Task: estimate the r²SCAN result for an O atom (bonded to 3 In and 1 Ga; to 2 In and 1 Ga without the defect; 3.05 Å from the defect) at an O vacancy holding one H (charge -1; as H on metal; the missing O was bonded to 3 In; nearest metals In at 1.9 Å, In at 2.0 Å, In at 2.2 Å, Zn at 3.0 Å and In at 3.1 Å) in amorphous InGaZnO<sub>4</sub> (a-InGaZnO<sub>4</sub>) (remark: such values missed their lab check; a learned potential made the glass; it may ionize in a larger cell; metals trap two of the electrons, and in HSE06 such forms are almost never as stable as charge +1).
Answer: quadrupole coupling C_Q of ¹⁷O 2.55 MHz and field-gradient asymmetry η 0.80